Calculated properties

| crystal | space group | case | method | remark | result |
|---|---|---|---|---|---|
| danburite (CaSi2B2O8) | - | neutral O monovacancy (VO), site 4c at 0.49 0.25 0.84, O-rich | DFT (r2SCAN) | - | ΔE_f 5.7 eV |
| LaRu2Al2B | P4/mmm | neutral Ru vacancy, Ru-rich | DFT (r2SCAN) | - | formation energy without structural relaxation 3.44 eV; ΔM_net 0.0 μB |
| (010)-oriented NdP5 surface | P2_1/m, monoclinic | terminated by half a plane of NdP over P, from the bulk band edges | hybrid DFT (HSE06) | 4f levels left out | electron affinity (EA) 4.2 eV |
| CaSc2O4 | Cmcm, orthorhombic | substitutional Cl on the O site (ClO), site 4c at 0 0.45 0.25 | r²SCAN with HSE06 band edges | further charges may be stable | number of unpaired electrons in the +1 charge state 0.00; number of unpaired electrons in the 0 charge state 1 |
| c-Si | - | Cu-Ge pair (Cu_i–Ge_Si) | hybrid DFT (HSE06) | - | binding energy E_b (energy cost of separating the pair) for p-type limit, E_F = E_v 0.00 eV; binding energy E_b (energy cost of separating the pair) for E_F = E_v + E_g/2 0.00 eV; binding energy E_b (energy cost of separating the pair) for n-type limit, E_F = E_c -0.01 eV; binding energy E_b (energy cost of separating the pair) for neutral pair from neutral constituents -0.01 eV |
| BaSr4Au2O8 | I4/mmm, tetragonal | Sr monovacancy (VSr) | r²SCAN with HSE06 band edges | further charges may be stable | free-to-bound emission linewidth at 300 K (electron capture in charge state -1) 0.52 eV |
| Co2(TeO3)F2 | Pnma | (001) surface, ending in Te over 2 O (out of O2F2), 2 F (out of O2F2), O and 2 Co | r²SCAN+U | - | magnetic moment within the atomic spheres of the uppermost Co atoms 2.55 μB |
| GeSi2O6 | C2/c | interstitial Ge, in the growth that favours it most | r²SCAN with HSE06 band edges | further charges may be stable | formation energy (E_F = E_g/2) 1.81 eV |